First-principles data

Compound  System  Functional  Remark  q(E_F = E_VBM), Si0.75Ge0.25 [e]  Lowest-energy charge state with the Fermi level at the Si0.75Ge0.25 CBM [e]
H-containing Ti_Si complex near the interface of HfO2/SiO2 on Si0.75Ge0.25(001) coherently strained to Si  d = 3.2 Å into Si0.75Ge0.25, measured from interface 1 (SiO2 on the upper (001) face of Si0.75Ge0.25)  HSE06 hybrid DFT  one site in one model; shallow levels aren't counted; the passivant doesn't stay bonded at the defect; includes a wider rearrangement of the stack  1  -1
N on Si's site near the interface of pseudomorphic Si0.75Ge0.25 on Si(001)  2.4 Å into the Si from interface 1, at a site bonded to 4 Si  HISS  one site in one model; shallow levels aren't counted  1  -1